DFT results

When NiGa2O4 in P4122 is calculated with r²SCAN+U, the Ni 3d orbital occupancy per atom is 8.2, the band center ε_3d − E_VBM of occupied Ni states is -2.31 eV, the Ga 4s orbital occupancy per atom is 0.5, the band center ε_4s − E_VBM of occupied Ga states is -6.34 eV, the Ga 4p orbital occupancy per atom is 0.7 and the band center ε_4p − E_VBM of occupied Ga states is -4.31 eV.
We ran DFT (r2SCAN) on the Mg-Zr-Ag compound Mg5ZrAg6 in Immm, No. 71 and found that its Zr 4d orbital occupancy per atom is 3.4, its occupied Zr 4d band center relative to the Fermi level is -1.92 eV, its Ag 4d orbital occupancy per atom is 9.8 and its occupied Ag 4d band center relative to the Fermi level is -5.38 eV.
When the Pd-Cu-Zn compound Pd2CuZn3 in P4/mmm, No. 123 is calculated with DFT (r2SCAN), the Pd 4d orbital occupancy per atom is 9.6, the occupied Pd 4d band center relative to the Fermi level is -3.36 eV, the Cu 3d orbital occupancy per atom is 9.8, the occupied Cu 3d band center relative to the Fermi level is -3.39 eV, the Zn 3d orbital occupancy per atom is 10 and the occupied Zn 3d band center relative to the Fermi level is -7.58 eV.
We ran DFT (r2SCAN) on the V-Ni compound VNi6 in R-3m, No. 166 and found that its V 3d orbital occupancy per atom is 3.9, its occupied V 3d band center relative to the Fermi level is -2.73 eV, its Ni 3d orbital occupancy per atom is 8.8 and its occupied Ni 3d band center relative to the Fermi level is -1.98 eV.
When MgPtO2 in Cmmm is calculated with DFT (r2SCAN), the Pt 5d orbital occupancy per atom is 8.3, the occupied Pt 5d band center relative to the Fermi level is -2.82 eV, the O 2p orbital occupancy per atom is 5.2 and the occupied O 2p band center relative to the Fermi level is -3.79 eV.
When NiRu3As6P2 in P2/m, No. 10 is calculated with DFT (r2SCAN), the As 4p orbital occupancy per atom is 3.3, the occupied As 4p band center relative to the Fermi level is -4.30 eV, the P 3p orbital occupancy per atom is 3.3 and the occupied P 3p band center relative to the Fermi level is -4.43 eV.
When C8H5NO4 in Pna21, No. 33 is calculated with r²SCAN+rVV10, the N 2p orbital occupancy per atom is 1.9 and the band center ε_2p − E_VBM of occupied N states is -7.25 eV.
We ran DFT (r2SCAN) on the V-Mo-Co compound V5Mo4Co in P4/mmm, No. 123 and found that its V 3d orbital occupancy per atom is 3.9, its occupied V 3d band center relative to the Fermi level is -1.77 eV, its Mo 4d orbital occupancy per atom is 5.4, its occupied Mo 4d band center relative to the Fermi level is -2.26 eV, its Co 3d orbital occupancy per atom is 7.7 and its occupied Co 3d band center relative to the Fermi level is -2.61 eV.
We ran r²SCAN+rVV10 on Ba5Sb3F in I4/mcm, No. 140 and found that its Ba 5p orbital occupancy per atom is 6.0, its band center ε_5p − E_VBM of occupied Ba states is -13.77 eV, its Sb 5s orbital occupancy per atom is 1.8, its band center ε_5s − E_VBM of occupied Sb states is -8.01 eV, its Sb 5p orbital occupancy per atom is 4.8 and its band center ε_5p − E_VBM of occupied Sb states is -1.20 eV.
We ran r²SCAN+rVV10 on C16H14N4O4 in P21/c and found that its C 2p orbital occupancy per atom is 2.6, its band center ε_2p − E_VBM of occupied C states is -4.51 eV, its H 1s orbital occupancy per atom is 0.6, its band center ε_1s − E_VBM of occupied H states is -5.36 eV, its O 2p orbital occupancy per atom is 4.7 and its band center ε_2p − E_VBM of occupied O states is -2.88 eV.
When CaCuScTe3 (calcium copper scandium telluride) in P21/m, No. 11 is calculated with r²SCAN+rVV10, the Te 5p orbital occupancy per atom is 4.9 and the band center ε_5p − E_VBM of occupied Te states is -2.93 eV.
We ran DFT (r2SCAN) on Li2TlIO6 in R3 and found that its Tl 6s orbital occupancy per atom is 0.7, its band center ε_6s − E_VBM of occupied Tl states is -5.41 eV, its Tl 6p orbital occupancy per atom is 0.7, its band center ε_6p − E_VBM of occupied Tl states is -3.69 eV, its I 5p orbital occupancy per atom is 1.5 and its band center ε_5p − E_VBM of occupied I states is -5.89 eV.
We ran r²SCAN+rVV10 on CuPdS6 in P-1 and found that its Cu 3d orbital occupancy per atom is 9.6, its occupied Cu 3d band center relative to the Fermi level is -3.04 eV, its Pd 4d orbital occupancy per atom is 8.9, its occupied Pd 4d band center relative to the Fermi level is -3.21 eV, its S 3p orbital occupancy per atom is 4.3 and its occupied S 3p band center relative to the Fermi level is -4.15 eV.
When Sr3(AsO4)2 in R-3m is calculated with DFT (r2SCAN), the As 4s orbital occupancy per atom is 0.5, the band center ε_4s − E_VBM of occupied As states is -7.47 eV, the As 4p orbital occupancy per atom is 1.2, the band center ε_4p − E_VBM of occupied As states is -4.05 eV, the O 2p orbital occupancy per atom is 5.1 and the band center ε_2p − E_VBM of occupied O states is -1.74 eV.
When C8H4O4Sn in C2, No. 5 is calculated with r²SCAN+rVV10, the C 2p orbital occupancy per atom is 2.6, the band center ε_2p − E_VBM of occupied C states is -5.39 eV, the O 2p orbital occupancy per atom is 4.7 and the band center ε_2p − E_VBM of occupied O states is -4.20 eV.
We ran r²SCAN+rVV10 on TaPtS5 (tantalum platinum sulfide) in Cmcm, No. 63 and found that its Pt 5d orbital occupancy per atom is 8.2, its occupied Pt 5d band center relative to the Fermi level is -3.94 eV, its Ta 5d orbital occupancy per atom is 3.6, its S 3p orbital occupancy per atom is 4.4 and its occupied S 3p band center relative to the Fermi level is -3.11 eV.
We ran r²SCAN+U on KTlPuCl6 (potassium thallium plutonium chloride) in Cc, No. 9 and found that its K 3p orbital occupancy per atom is 6.0, its band center ε_3p − E_VBM of occupied K states is -11.77 eV, its Tl 6s orbital occupancy per atom is 2.0, its band center ε_6s − E_VBM of occupied Tl states is -2.62 eV, its Tl 6p orbital occupancy per atom is 0.6 and its Pu 6d orbital occupancy per atom is 2.2.
We ran DFT (r2SCAN) on hcp iron and found that its Fe 3d orbital occupancy per atom is 6.7 and its occupied Fe 3d band center relative to the Fermi level is -2.67 eV.
When LaSc4Si4 (lanthanum scandium silicide) in P212121, No. 19 is calculated with DFT (r2SCAN), the La 5d orbital occupancy per atom is 2.4, the occupied La 5d band center relative to the Fermi level is -2.46 eV, the La 4f orbital occupancy per atom is 0.2, the occupied La 4f band center relative to the Fermi level is -1.78 eV, the Sc 3d orbital occupancy per atom is 1.8 and the occupied Sc 3d band center relative to the Fermi level is -1.77 eV.
When InSnSb2 (indium tin antimonide) in R-3m, No. 166 is calculated with r²SCAN+rVV10, the Sb 5s orbital occupancy per atom is 1.6, the occupied Sb 5s band center relative to the Fermi level is -9.01 eV, the Sb 5p orbital occupancy per atom is 3.4 and the occupied Sb 5p band center relative to the Fermi level is -2.70 eV.
We ran DFT (r2SCAN) on the Ca-Au-In compound Ca6Au5In in Cmmm, No. 65 and found that its Au 5d orbital occupancy per atom is 9.8, its occupied Au 5d band center relative to the Fermi level is -4.59 eV, its In 5s orbital occupancy per atom is 1.6, its occupied In 5s band center relative to the Fermi level is -5.33 eV, its In 5p orbital occupancy per atom is 3.3 and its occupied In 5p band center relative to the Fermi level is -1.46 eV.
When ScAgAl2 in Pnma is calculated with DFT (r2SCAN), the Sc 3d orbital occupancy per atom is 1.9, the occupied Sc 3d band center relative to the Fermi level is -1.96 eV, the Ag 4d orbital occupancy per atom is 9.7, the occupied Ag 4d band center relative to the Fermi level is -5.96 eV, the Al 3p orbital occupancy per atom is 2.5 and the occupied Al 3p band center relative to the Fermi level is -3.40 eV.
When PbGe2O6 in P-31m, No. 162 is calculated with DFT (r2SCAN), the Ge 4p orbital occupancy per atom is 0.9, the band center ε_4p − E_VBM of occupied Ge states is -4.23 eV, the O 2p orbital occupancy per atom is 4.9 and the band center ε_2p − E_VBM of occupied O states is -2.43 eV.
When KNd2NbO6 (potassium neodymium niobium oxide) in C2/m, No. 12 is calculated with DFT (r2SCAN), the O 2p orbital occupancy per atom is 4.9 and the band center ε_2p − E_VBM of occupied O states is -1.78 eV.
When Ca2Ni6P5 (calcium nickel phosphide) in I4/mmm, No. 139 is calculated with DFT (r2SCAN), the Ni 3d orbital occupancy per atom is 8.9, the occupied Ni 3d band center relative to the Fermi level is -2.33 eV, the P 3p orbital occupancy per atom is 4.0 and the occupied P 3p band center relative to the Fermi level is -4.96 eV.
When Sc8Te in P-62m is calculated with DFT (r2SCAN), the Sc 3d orbital occupancy per atom is 1.9, the occupied Sc 3d band center relative to the Fermi level is -0.91 eV, the Te 5s orbital occupancy per atom is 1.7, the occupied Te 5s band center relative to the Fermi level is -12.71 eV, the Te 5p orbital occupancy per atom is 4.6 and the occupied Te 5p band center relative to the Fermi level is -4.49 eV.
When the La-Pd-Ga compound LaPd3Ga4 in P4/mmm, No. 123 is calculated with DFT (r2SCAN), the La 5d orbital occupancy per atom is 2.0, the occupied La 5d band center relative to the Fermi level is -2.36 eV, the La 4f orbital occupancy per atom is 0.2, the occupied La 4f band center relative to the Fermi level is -1.75 eV, the Pd 4d orbital occupancy per atom is 9.2 and the occupied Pd 4d band center relative to the Fermi level is -3.56 eV.
When the Pt-Cu-Zn compound Pt2Cu3Zn8 in C2/m, No. 12 is calculated with DFT (r2SCAN), the Pt 5d orbital occupancy per atom is 9.4, the occupied Pt 5d band center relative to the Fermi level is -3.62 eV, the Cu 3d orbital occupancy per atom is 9.8, the occupied Cu 3d band center relative to the Fermi level is -3.05 eV, the Zn 3d orbital occupancy per atom is 10 and the occupied Zn 3d band center relative to the Fermi level is -7.51 eV.
When Cs3PaNp2Se6 (cesium protactinium neptunium selenide) in C2/m, No. 12 is calculated with r²SCAN+rVV10, the Cs 5p orbital occupancy per atom is 6.0, the occupied Cs 5p band center relative to the Fermi level is -10.50 eV, the Pa 6d orbital occupancy per atom is 2.4, the Pa 5f orbital occupancy per atom is 1.8, the occupied Pa 5f band center relative to the Fermi level is -1.39 eV and the Np 6d orbital occupancy per atom is 2.0.
We ran DFT (r2SCAN) on Cs3AlGe2O7 in C2/c and found that its Ge 4p orbital occupancy per atom is 1.0, its band center ε_4p − E_VBM of occupied Ge states is -3.74 eV, its O 2p orbital occupancy per atom is 5.1 and its band center ε_2p − E_VBM of occupied O states is -1.91 eV.
We ran DFT (r2SCAN) on Hg2ZnO2(SeO4) in P-1 and found that its O 2p orbital occupancy per atom is 5.0 and its band center ε_2p − E_VBM of occupied O states is -2.83 eV.
When Y2CrIr3 in R-3m is calculated with DFT (r2SCAN), the Y 4d orbital occupancy per atom is 2.1, the occupied Y 4d band center relative to the Fermi level is -2.80 eV, the Cr 3d orbital occupancy per atom is 5.0, the occupied Cr 3d band center relative to the Fermi level is -2.23 eV, the Ir 5d orbital occupancy per atom is 8.0 and the occupied Ir 5d band center relative to the Fermi level is -3.01 eV.